Simulation summary

crystal & symmetry & case & method & remark & result & measured \\
\hline
gaseous SiMe(NMe2)3 & - & name: tris(dimethylamino)(methyl)silane & ωB97M-V without VV10//ωB97X-D3(BJ) & - & dipole moment 0.32 D & - \\
gaseous AlI2⁺ & - & singlet, cation of: aluminium diiodide & ωB97X-D3(BJ) & - & central atom–ligand distance d(Al–I) 2.338 Å; I–Al–I angle 180 degrees & - \\
Be4B & P4/nmm, #129 & r2SCAN structure & LAK & - & ballistic conductance per unit area across the (001) plane 0.295 ×10¹⁵ S/m²; ballistic conductance per unit area across the (100) plane 0.596 ×10¹⁵ S/m²; ballistic conductance per unit area across the (110) plane 0.598 ×10¹⁵ S/m²; ballistic conductance per unit area across the (101) plane 0.572 ×10¹⁵ S/m²; ballistic conductance per unit area across the (111) plane 0.576 ×10¹⁵ S/m² & - \\
unsupported (111) nanosheet comprising 3 cationic layers of c-HfO2 (Fm-3m) & - & bare, held to its symmetry & r²SCAN+rVV10 & the same calculation in HSE06 missed its lab check; keeps its phase only while its symmetry is held; the k-mesh can miss a band edge & ionisation potential from the bulk valence band maximum averaged over the two faces 7.14 eV & - \\
isolated neutral Ru–Lu atom pair & - & lowest electronic state found, relative to the separate atoms & scalar-relativistic LDA & not checked against measurements & E_int at R = 0.35 Å 10397.0 eV; E_int at R = 0.4 Å 7100.0 eV; E_int at R = 0.45 Å 4958.3 eV; E_int at R = 0.5 Å 3472.4 eV; E_int at R = 0.6 Å 1816.4 eV; E_int at R = 0.7 Å 1022.5 eV & - \\
amorphous oxide with a metal composition of In:Ga:Zn = 1:1:4 & - & Zn atom (bonded to 4 O; 2.53 Å from the defect) at interstitial H (charge -1; as a hydroxyl; nearest metals Zn at 2.5 Å, Zn at 2.5 Å, Zn at 2.5 Å, Zn at 2.6 Å and Zn at 3.1 Å) & r²SCAN & not checked against measurements; a learned potential made the glass; metals trap two of the electrons, and in HSE06 such forms are almost never as stable as charge +1; without the cell's charged background, about 0.2 eV higher per unit of positive charge; with the core hole its sign may differ & Zn 1s XPS binding energy shift (initial-state approximation) referenced to the mean of all Zn sites in the defect-free film 0.18 eV; initial-state ΔBE(Zn 1s) vs. the same atom without the defect 0.46 eV & - \\
bare (0001) face of ruthenium & - & reaction Ru(C6H6)(chd) → Ru(chd)* + C6H6* (Ru(C6H6)(chd) = (benzene)(1,3-cyclohexadiene)ruthenium) at a full inhibitor layer of aniline (bound by aniline → C6H6N* + ½ H2; 1.9 per nm²), 1.57 nm² cell, gas at 10 Pa & transition-state theory on optB88-vdW//r²SCAN+rVV10 & not checked against measurements; a spectator ligand has slipped on or left its metal; from a constrained structure, not a true saddle; the inhibitors move aside, over an unknown barrier; the product can fall back, so it assumes a further step that takes 1 s; the top may be a constrained point on the way into the layer; with estimated vibrations & log₁₀ of the net reaction rate per surface site (s⁻¹) at 150 °C, side reactions ignored -2.5; log₁₀ of the net reaction rate per surface site (s⁻¹) at 250 °C, side reactions ignored -3.3; log₁₀ of the net reaction rate per surface site (s⁻¹) at 350 °C, side reactions ignored -5.0 & - \\
melt-quenched amorphous InGaZnO4 (quench rate 270 K/ps) & - & O atom (bonded to 1 In, 1 Ga and 2 Zn; 3.94 Å from the defect) at interstitial H (charge -1; as a hydroxyl; nearest metals Zn at 2.6 Å, In at 2.7 Å, In at 2.7 Å, In at 2.7 Å and In at 2.9 Å) & r²SCAN & not checked against measurements; a learned potential made the glass; it may ionize in a larger cell; metals trap two of the electrons, and in HSE06 such forms are almost never as stable as charge +1; without the cell's charged background, about 0.2 eV higher per unit of positive charge; with the core hole its sign may differ & O 1s XPS binding energy shift (initial-state approximation) referenced to the mean of all O sites in the defect-free film 0.24 eV; initial-state ΔBE(O 1s) vs. the same atom without the defect -0.03 eV & - \\
a free-standing (100) film of 8 cation layers cut from tetragonal (P42/nmc) ZrO2 & - & indexed on a 3.6 × 3.6 × 5.2 Å cell, at +3% biaxial strain, bare & HSE06 on r²SCAN+rVV10 geometries & not checked against measurements; the film left that phase as it relaxed, and what it became depends on the search & slab excess energy over the equally strained bulk, divided by the combined area of both faces 1.149 J m-2; ΔE vs. unstrained bulk m-phase (P21/c) 502.5 meV per cation; magnitude of the vacuum-level offset between the two faces 0.00 eV & - \\
OH-terminated amorphous SiO2 (4.1 OH nm⁻²) & - & bis(cyclopentadienyl)ruthenium adsorbed on a full inhibitor layer of acetic acid (bound by AcOH + OH* → C2H3O2* + H2O; 3.4 per nm²), 1.45 nm² cell & optB88-vdW//r²SCAN+rVV10 & not checked against measurements; one patch of a glass that a learned potential made; the slab has a lower form & molecular adsorption energy, E(surface + molecule) − E(surface) − E(molecule) -0.86 eV & - \\
clean Cu2O(111) surface & - & ordered monolayer of the phosphonic acid C11H23O3P (R-PO(OH)2 → RPO3H* + H*, R = undec-10-enyl, H* on a surface anion) & r²SCAN+rVV10 on rev-vdW-DF2 geometries & this kind of calculation missed its lab check; a non-stoichiometric surface may be more stable; at one density or more, not every molecule is bonded to the surface; at one density or more, protons moved, so the layer isn't quite the equation's product; at one density or more, includes a rearrangement of the surface & coverage Γ with the lowest energy per adsorbed molecule (3.23 or 4.84) 3.23 molecules/nm² & - \\
NaSn2As2 & R-3m, #166 & - & r²SCAN & without dispersion, so weakly bound layers or chains may lie too far apart & lattice parameter a (hexagonal setting) 4.029 Å; c-axis length of the hexagonal unit cell 27.711 Å & - \\
Cu(100) (clean surface) & - & ordered monolayer of the phosphonic acid C11H25O3P (R-PO(OH)2 → RPO3H* + ½ H2, R = undecyl) & BEEF-vdW on rev-vdW-DF2 geometries & not checked against measurements; a small difference, which magnifies errors & reaction energy ΔEr per molecule inserted into the monolayer (from 3.94 to 4.51 molecules/nm², negative if downhill) -2.6 eV & - \\
single Hf atom on S-deficient freestanding monolayer 1H-MoS2, two neighbouring S atoms removed from the top surface & - & - & RPBE on r²SCAN+rVV10 geometries & not checked against measurements; leaving the opening costs more & through-plane migration barrier across the sheet from the deepest site 4.12 eV & - \\
4-layer stack of H-MoTe2 in AbA CaC AbA BaB stacking & - & sites lettered from the bottom, anions in capitals & LDA & not checked against measurements; the LDA lacks long-range dispersion & interlayer binding energy per van der Waals gap 14.26 meV/Å^2 & - \\
δ-Ni2Al3 & P-3m1, #164 & - & RPBE//rev-vdW-DF2 & - & ΔHf -0.60 eV atom⁻¹ & formation enthalpy -282.6 kJ/mol, or -0.5858 eV/atom (δ) \\